Computed values

orthorhombic YNiCu₂Ga in Imm2 was studied in r2SCAN, where its volume equals 15.8 Å3/atom.
Within r2SCAN+rVV10, tetragonal Fr₂CaI₂Cl₂ in I4/mmm is found to have a volume of 41.0 Å3/atom.
Within r2SCAN, orthorhombic Y₇Rh₂Se₂ in Imm2 is found to have a volume of 25.1 Å3/atom.
tetragonal WRu₅Ga₄ in P4/mmm was studied in r2SCAN, where its volume equals 13.8 Å3/atom.
Within r2SCAN+U, Na2BaNp2O7 in I4/mmm is found to have a volume of 15.6 Å3/atom.
monoclinic Ba₅As₂ in C2/c was studied in r2SCAN+rVV10, where its volume equals 42.0 Å3/atom.
Within r2SCAN, hexagonal HfRh₃Ge₂ in P6₃/mmc is found to have a volume of 15.1 Å3/atom.
Within r2SCAN+rVV10, CaSnBi in Cmcm is found to have a volume of 28.7 Å3/atom.